Calculated properties

## fluorinated monoclinic HfO2(-111), with 18.3 F per nm², one impact of a neutral 50 eV Xe atom, incident along the normal, on a line that passes 1.14 Å from F 1.0 Å above the top and 1.30 Å from Hf 0.5 Å below the top, slab at 0 K, depths below the host's highest atom, negative above it
r2SCAN molecular dynamics results
remark: one trajectory, not a mean
projectile d_NN (t = 49.6 fs): 1.97 Å
projectile d_NN (t = 53.7 fs): 2.02 Å
projectile d_NN (t = 113.8 fs): 2.44 Å
projectile d_NN (t = 221.5 fs): 2.89 Å
projectile d_NN (t = 310.7 fs): 3.55 Å
projectile d_NN (t = 370.5 fs): 3.72 Å

## Si(100)-(2×1), with one H on each dimer atom, after adding 5.1 HF per nm², one impact of a neutral 25 eV Ar atom, target at 0 K, bombarded at normal incidence, line of incidence 1.55 Å from F (0.4 Å above the surface) and 1.44 Å from Si (0.5 Å deep), depth zero at the highest host atom, negative on the vacuum side
r2SCAN molecular dynamics results
remark: one trajectory, not a mean
projectile d_NN (t = 32.3 fs): 1.96 Å
projectile d_NN (t = 39.9 fs): 1.93 Å
projectile d_NN (t = 93.1 fs): 2.53 Å
projectile d_NN (t = 201.8 fs): 2.71 Å
projectile d_NN (t = 327.3 fs): 2.58 Å
projectile d_NN (t = 423.6 fs): 3.29 Å